Simulation summary

According to r2SCAN+rVV10, RbBaInP2 in C2/m has a hole effective mass along the b axis of 0.22 m_e, a hole effective mass at 8° from the a axis of 1.7 m_e and a hole mass 8° off the ab-plane normal of 22 m_e.
According to r2SCAN+U, CaPuO2(SeO3)2 in P-1 has a V/N of 15 Å^3/atom.